helium–tantalum neutral-atom pair in isolation, pair energy minus the sum of the isolated-atom energies, lowest state found by scalar-relativistic LDA (remark: not checked against measurements; lacks spin-orbit coupling, which matters here) → interaction energy at a separation of 0.6 Å 139.0 eV, interaction energy at a separation of 0.7 Å 82.30 eV, interaction energy at a separation of 0.8 Å 50.62 eV, interaction energy at a separation of 0.9 Å 31.72 eV, interaction energy at a separation of 1 Å 19.94 eV, interaction energy at a separation of 1.1 Å 12.37 eV
clean Mo(110), bis(cyclopentadienyl)dihydridomolybdenum adsorbed on a full inhibitor layer of butanethiol (bound by BuSH → C4H9S* + ½ H2; 5.9 per nm²), less one molecule per cell,, 1.54 nm² supercell by transition-state theory on optB88-vdW//r2SCAN+rVV10 (remark: not checked against measurements; with estimated vibrations) → base-10 logarithm of the rate constant for desorption of the intact molecule in s⁻¹ at 150 °C 9.8, base-10 logarithm of the rate constant for desorption of the intact molecule in s⁻¹ at 250 °C 11.2, base-10 logarithm of the rate constant for desorption of the intact molecule in s⁻¹ at 350 °C 12.1
Si0.5Ge0.5(100)-(2×1) with one H per dimer atom, at an adsorbed HCl amount of 4.9 nm⁻², 1.23 nm² surface cell by r2SCAN+rVV10 (remark: a rebuilt layer, which a real surface needn't reach; one random arrangement of the alloy) → mean Bader charge of added H bonded to 1 Si -0.67 e, mean bonded H-Si interatomic distance, added H attached to 1 Si 1.485 Å
fourth transition state in the aqueous cleavage of the Si-F bond of SiF3-F by HO2⁻ (keeping its O-O bond), 3 further explicit waters, etchant at 1 mol/L, associative path; at this point: Si-F breaks and 3 H transfers by B3LYP-D4/C-PCM → Si–F distance to the leaving group 2.234 Å, modulus of the imaginary frequency ωi 160 cm^-1
one Mn atom on free-standing monolayer 1H-TaS2 with O in place of one S of the upper face, where it lands from below by rev-vdW-DF2 (remark: the spin state depends on the k-mesh) → μ_Mn (Hirshfeld) 3.50 Bohr magnetons, spin moment of the whole cell (N↑ − N↓) 4.2 Bohr magnetons
SiH2OCH(CH2N(CH3)2)(CH3) adsorbed on Ni/Si-terminated NiSi(010) (axes b < a < c) by rev-vdW-DF2 (remark: this method missed its lab check) → formation energy with gas-phase CH4, NH3, H2O, SiH4 and H2 molecules as reference 1.87 eV
interstitial hydrogen in amorphous indium gallium zinc oxide (In:Ga:Zn = 10:1:1), Fermi level at the conduction band edge, relative to ½H2 by DD-PBE0 (remark: a learned potential made the glass; not checked against measurements; some of its traps are shallow in r2SCAN, and may ionise in a larger cell) → standard deviation of the defect formation energy across sites (q = -1) 0.53 eV
bare Ru(0001), bis(cyclopentadienyl)ruthenium adsorbed on a full inhibitor layer of ethanol (bound by EtOH → C2H5O* + ½ H2; 5.7 per nm²), less one molecule per cell,, 1.57 nm² cell by transition-state theory on optB88-vdW//r2SCAN+rVV10 (remark: not checked against measurements; with estimated vibrations) → kB T² d ln k_des/dT for molecular desorption at 250 °C 0.65 eV, base-10 logarithm of the rate constant for desorption of the intact molecule in s⁻¹ at 150 °C 8.6, base-10 logarithm of the rate constant for desorption of the intact molecule in s⁻¹ at 250 °C 10.1, base-10 logarithm of the rate constant for desorption of the intact molecule in s⁻¹ at 350 °C 11.1
Al2O3 (amorphous), reaction Al-O + H2 → Al-H + H-O of one molecule with one Al-O bond, for one representative 1.78 Å Al–O bond, attacked Al coordinated by 5 O, leaving O by 3 Al, at 129° and 136° to the breaking bond by transition-state theory on r2SCAN+rVV10 (remark: not checked against measurements; a learned potential made the glass; other bonds change too; the search is unsure in glasses with a metal; rough, as the saddle's unstable mode wasn't resolved; the attacked bond doesn't fully break; a higher saddle may lie on the way; no tunnelling or back reaction) → log10 rate coefficient (s⁻¹, molecule already at the bond, 400 °C) -8.4, common logarithm of the rate per bond in s⁻¹ at sorption equilibrium with 1 bar of gas at 400 °C -16.9, log10 rate coefficient (s⁻¹, molecule already at the bond, 900 °C) 0.2, common logarithm of the rate per bond in s⁻¹ at sorption equilibrium with 1 bar of gas at 900 °C -7.1
hydrogen-covered (111) surface of silicon, reaction SiCl4(g) + H* → SiCl3* + HCl(g) (exchange with a surface group; the two bonds swap partners) at a surface Si atom, 1.15 nm² supercell by transition-state theory on r2SCAN+rVV10 (remark: not checked against measurements) → log10 reaction rate (s⁻¹ per free site, from the gas, 1 Torr, 400 °C) -15.5, log10 reaction rate (s⁻¹ per free site, from the gas, 1 Torr, 600 °C) -11.3, log10 reaction rate (s⁻¹ per free site, from the gas, 1 Torr, 800 °C) -8.6, log10 reaction rate (s⁻¹ per free site, from the gas, 1 Torr, 1000 °C) -6.7, log_10 k(400 °C) for barrier crossing by the adsorbed reactant (k in s⁻¹) -6.5, log_10 k(600 °C) for barrier crossing by the adsorbed reactant (k in s⁻¹) -2.0
gas-phase reaction NbF5(SMe2) → NbF5 + Me2S by ωB97M(2)//PBE0-D3(BJ) (remark: not checked against measurements) → DH_298 (bond dissociation enthalpy) 90.3 kJ/mol
low-density a-InGaZnO4 (ρ = 5.53 g/cm³), O atom (bonded to 1 In, 1 Ga and 1 Zn at 1.82 to 2.16 Å), no defects, quench #7 by r2SCAN (remark: such values missed their lab check; a learned potential made the glass) → ¹⁷O QCC (C_Q) 5.39 MHz, quadrupole asymmetry parameter η 0.70
clean Cu(111), tetraisopropoxohafnium adsorbed on a full inhibitor layer of acetylacetone (enol) (bound by Hacac → C5H7O2* + ½ H2; 2.7 per nm²), 1.48 nm² supercell by rev-vdW-DF2//r2SCAN+rVV10 (remark: not checked against measurements; the inhibitors move aside, over an unknown barrier) → ΔE_ads for the molecularly adsorbed state (negative = stable) -0.74 eV
monoclinic hafnium(IV) oxide, O_i-O_i associate, charge -1, spin 1/2, about C1 symmetry, nucleus: O with 1 O at 1.46 Å and 3 Hf at 2.17 to 2.79 Å, part of the defect, 4.48 Å from the atom with the most spin by DD-PBE0 on HSE06 geometries (remark: this charge is never the stable one) → ¹⁷O hyperfine coupling (Axx + Ayy + Azz)/3 0.09 MHz, A_dip(¹⁷O) (A∥ = A_iso + 2A_dip) -0.09 MHz, nuclear quadrupole coupling constant of ¹⁷O -18.7 MHz, atomic spin population (Voronoi partitioning) 0.000 electrons
SrNiGe (space group Pnma), r2SCAN structure, axes b < a < c by PBEsol → ρ₀λ product along a (constant mean free path approximation) 45.2 ×10⁻¹⁶ Ω m², b-axis ρ₀λ figure of merit in the constant-mean-free-path approximation 17.7 ×10⁻¹⁶ Ω m², product of bulk resistivity and electron mean free path for current along c, with constant mean free path 21.7 ×10⁻¹⁶ Ω m², resistivity × mean free path (constant MFP, based on direction-averaged conductivity) 24.0 ×10⁻¹⁶ Ω m²
aqueous cleavage of the In-O bond of In(OH)2(H2O)-OSn(OH)3 (a cluster model of an oxide of In, Ga, Zn or Sn, such as IGZO or ITO) by H2O2 (keeping its O-O bond), explicit solvation by 3 further H2O, 1 mol dm⁻³ etchant, mechanism in which the metal first coordinates the new ligand by PBE0-D3(BJ)/SMD//B3LYP-D4 (remark: this method missed its lab check; includes the metal's uptake of water; the metal may hold too few waters; forms with a further bridge, which can be much lower, were left out) → Gibbs free energy of the product complex relative to the separated reactants at 25 °C -42.3 kJ/mol
hydroxylated monoclinic ZrO2(-111), with 4.5 bridging OH per nm², HfCl4 adsorbed on a full inhibitor layer of trimethoxy(propyl)silane (bound by Si(nPr)(OMe)3 + H* → SiC5H13O2* + CH4O; 2.3 per nm²), 1.33 nm² cell by rev-vdW-DF2//r2SCAN+rVV10 (remark: not checked against measurements; includes a rearrangement of the surface) → ΔE_ads for the molecularly adsorbed state (negative = stable) -0.32 eV
selenium–lead neutral-atom pair in isolation, pair energy minus the sum of the isolated-atom energies, lowest state found by scalar-relativistic CCSD(T) (remark: not checked against measurements; lacks spin-orbit coupling, which matters here) → interaction energy at a separation of 1.8 Å 3.492 eV, interaction energy at a separation of 2 Å -1.706 eV, interaction energy at a separation of 2.2 Å -3.746 eV
polar orthorhombic (Pca21) HfO2 with Nd on 6.25% of the cation sites and compensating vacancies on 1.56% of the O sites, (111) film at +2% biaxial strain, one quasi-random Hf30Nd2O63 cell, single domain, axis 1 the long one and 3 along the polarization as counted from fluorite by PBEsol (remark: not checked against measurements) → d33,eff of a clamped film along the film normal -0.76 pm/V
arsenic–yttrium neutral-atom pair in isolation, energetically most favorable electronic state identified by scalar-relativistic r2SCAN → E(HOMO) at a distance of 0.3 Å -4.36 eV, E(HOMO) at a distance of 0.35 Å -3.04 eV, E(HOMO) at a distance of 0.4 Å -3.40 eV, E(HOMO) at a distance of 0.45 Å -4.40 eV, E(HOMO) at a distance of 0.5 Å -4.93 eV, E(HOMO) at a distance of 0.6 Å -4.18 eV
amorphous GaZnO_x (Ga/Zn = 1/2), O atom (bonded to 1 Ga and 2 Zn at 1.84 to 1.94 Å), no defects, quench #2 by r2SCAN (remark: such values missed their lab check; a learned potential made the glass) → ¹⁷O QCC (C_Q) 5.92 MHz, quadrupole asymmetry parameter η 0.65
the gas-phase ion-pair formation e⁻ + SnMe3(dmp) → SnMe2(dmp)⁺ + CH3⁻ + e⁻, dmp: 3-dimethylaminopropyl by r2SCAN-D4//ωB97X-D3(BJ) (remark: not checked against measurements) → reaction threshold energy from thermochemistry at 0 K 7.29 eV
amorphous SiO2 with 4.1×10¹⁴ OH/cm², reaction Mo(CO)6 → Mo(CO)5* + CO at a full inhibitor layer of 1,3-dimethylimidazol-2-ylidene (bound by IMe + H* → C5H9N2*; 0.7 per nm²), at a gas pressure of 10 Pa, in a 1.45 nm² simulation cell by transition-state theory on optB88-vdW//r2SCAN+rVV10 (remark: not checked against measurements; an unconfirmed saddle; one patch of a glass that a learned potential made; the slab has a lower form; with estimated vibrations) → log10 of the site-normalised net rate (s⁻¹) at 150 °C, parallel reactions not considered -4.5, log10 of the site-normalised net rate (s⁻¹) at 250 °C, parallel reactions not considered -3.7, log10 of the site-normalised net rate (s⁻¹) at 350 °C, parallel reactions not considered -3.1
iron–lutetium neutral-atom pair in isolation, spin-polarized (unrestricted), lowest state found by scalar-relativistic r2SCAN → number of excess majority-spin electrons at a distance of 0.7 Å 1, number of excess majority-spin electrons at a distance of 0.8 Å 1, number of excess majority-spin electrons at a distance of 0.9 Å 1, number of excess majority-spin electrons at a distance of 1 Å 1, number of excess majority-spin electrons at a distance of 1.1 Å 1, number of excess majority-spin electrons at a distance of 1.2 Å 1
bare tetragonal SrTiO3(001), TiO2-ended, etch step *Ti + *OH + HF(g) → *Ti-F + H2O(g) (HF turning OH into H2O, with its F going to Ti; once the site has reacted with 1 HF), 1.21 nm² cell by RPBE//r2SCAN+rVV10 (remark: not checked against measurements; no saddle was found; the barrier from the intact adsorbed state is unknown) → highest overall barrier between any state and a later state, with the desorption step counted 0.00 eV
RhHCl2⁻(g) → RhHCl⁻(g) + Cl(g) by ωB97M-V//ωB97X-D3(BJ) (remark: not checked against measurements) → fragmentation energy at 0 K 4.22 eV
hydrogenated a-SiCN containing 39 atom % H (Si36N22C28H54 supercell), reaction Si-N + HF → Si-F + H-N of one molecule with one Si-N bond, one bond selected for low product energy, r = 1.79 Å, CN(attacked Si) = 4 N, CN(leaving N) = 3 Si, angles to the bond at the leaving atom 112° and 127° by PBE0-D3(BJ) on r2SCAN+rVV10 geometries (remark: the glass is a bond-switching model) → calculated zone-center band gap of the bare supercell before adding the molecule 5.46 eV
Co (space group Fm-3m), C migration by the interstitial mechanism, ferromagnetic by PBEsol + harmonic transition-state theory on rescaled RPBE geometries and vibrations (remark: the same calculation in RPBE missed its lab check on diffusivities) → log₁₀[D(100 °C)/(m² s⁻¹)] -32.5, log₁₀[D(400 °C)/(m² s⁻¹)] -20.5, log₁₀[D(800 °C)/(m² s⁻¹)] -14.9, diffusion Ea (local Arrhenius slope, 400 °C) 2.00 eV, log10 of the diffusion pre-exponential factor D0 (m²/s) at 400 °C -5.5
Mo2CoB2 (space group Immm), single-crystalline, (101) top surface, in-plane current with I ⟂ [11-1], specularity parameter p = 0 at all surfaces by r2SCAN + a Boltzmann size-effect model (remark: not checked against measurements; its bulk resistivity comes from a calculation that missed its lab check) → ρ_film (5 nm, 295 K) 27.6 uOhm cm, ρ_film (10 nm, 295 K) 22.8 uOhm cm, ρ_film (20 nm, 295 K) 20.4 uOhm cm
splitting of a free CH2I2 molecule into neutral CHI2 and H fragments by CCSD(T)//ωB97X-D3(BJ) (remark: not checked against measurements) → BDE at 0 K 4.07 eV
In-doped wurtzite AlN with In on 25% of cation sites, confined to alternate (0001) planes, σ = 0, Al36In12N48 supercell by HSE06 → piezoelectrically stiffened longitudinal sound velocity along the c axis 9.11 km/s
amorphous multicomponent oxide with In, Ga and Zn cations in a mole ratio of 3:2:1, In atom (bonded to 5 O at 2.10 to 2.24 Å), no defects, quench #2 by HSE06 on r2SCAN geometries (remark: such values missed their lab check, which had only other elements; a learned potential made the glass) → nuclear quadrupole interaction constant C_Q(¹¹⁵In) 243 MHz